La2NBr in P63/mmc; anisotropic Eliashberg theory in PBEsol; critical temperature within the anisotropic Migdal–Eliashberg formalism 0.0 K